DFT results

Compound, Symmetry, Functional, Remark, Result
Cu3Ga8Mo2, "I-43d, no. 220", r2SCAN, -, E_f -0.20 eV atom⁻¹
Al2BiSe4, "P4/nnc, no. 126", HSE06, -, computed smallest valence-to-conduction band separation at the same k-point 3.06 eV; computed band gap in the presence of spin-orbit coupling 2.13 eV; computed spin-orbit-corrected direct band-gap energy 2.17 eV
Al3Hf2, "Fdd2, no. 43", r2SCAN, "metallic, and in good metals electrons carry most of the heat", B/G ratio 1.63; longitudinal acoustic velocity 5.24 km s⁻¹; transverse elastic wave velocity v_t 3.04 km s⁻¹; average speed of sound 3.37 km s⁻¹; T_Debye 384 K; minimum phonon thermal conductivity 0.92 W/mK
Cu2FePd5, "Fmm2, no. 42", r2SCAN, -, iron 3d density of states at the Fermi energy per eV per iron atom 0.85; palladium 4d density of states at the Fermi energy per eV per palladium atom 0.46; copper 3d density of states at the Fermi energy per eV per copper atom 0.17
B2NiO6V, "P-1, no. 2", r2SCAN+U, -, Néel temperature 53 K; T_MFA 78 K; Θ_CW -50 K; spin-wave bandwidth 42 meV; maximum magnon velocity 9.5 km s⁻¹; lowest magnon propagation speed 4.9 km s⁻¹
AgS, "Cmcm, no. 63", r2SCAN, -, average QTAIM charge of Ag 0.44 e; average QTAIM charge of S -0.44 e
Y3CuS2, Immm, r2SCAN, -, worst-axis resistivity scaling figure of merit ρ_0 × λ 30.3 ×10⁻¹⁶ Ω m²; spin polarization of the current 7 %
Fe2CuGe2, Pmma, r2SCAN, -, d_NN(Fe–Ge) 2.40 Å; Cu–Cu nearest-neighbor distance 2.46 Å; Fe–Fe nearest-neighbor distance 2.46 Å
Ga4V2Y, "I4/mmm, no. 139", r2SCAN, -, yttrium 4d density of states at the Fermi energy per eV per yttrium atom 0.91; vanadium 3d density of states at the Fermi energy per eV per vanadium atom 0.78; gallium 4s density of states at the Fermi energy per eV per gallium atom 0.025; gallium 4p density of states at the Fermi energy per eV per gallium atom 0.21
Al3NbTi3, "P6_3/m, no. 176", r2SCAN, -, bulk modulus B 131 GPa
PS2SiY4, "P2/m, no. 10", r2SCAN, -, elastic stiffness constant C44 70.5 GPa; elastic stiffness constant C55 70.2 GPa; elastic stiffness constant C66 59.1 GPa; elastic stiffness constant C15 -18.6 GPa; elastic stiffness constant C25 16.4 GPa; elastic stiffness constant C35 0.5 GPa
Pd6Pt2Sn, "C2/m, no. 12", r2SCAN, -, G 51.5 GPa; tensile modulus 142 GPa; Poisson's ratio (μ) 0.38; volumetric mass density 13.7 g/cm3; bulk modulus (K) 194 GPa; universal anisotropic index 1.2